GaInO4Zn in P2/m, point defect Nb_Ga, Ga and Zn ordered in rows, charge +2, atom: O with 1 Nb at 1.84 Å and 2 Zn at 2.04 Å, 1.8 Å from the defect
functional: r2SCAN ΔSCF
remark: such values missed their lab check
O 1s BE shift referenced to the same crystallographic site in the pristine host: 1.39 eV
O 1s XPS chemical shift vs. the mean of all oxygen sites in the defect-free crystal: 1.46 eV
initial-state O 1s binding-energy shift with respect to the corresponding site in the pristine crystal: 1.61 eV
screening contribution to the O 1s binding-energy shift with respect to the corresponding site in the pristine crystal: -0.22 eV